ωB97X-V run on product complex (PC) for the ligand exchange WH₂(O)F₂(g) + AlH₃(g) → WH₃(O)F(g) + AlH₂F(g), singlet finished: sum of Hirshfeld atomic charges Σq over the fragment from reactant 1 = -0.28 e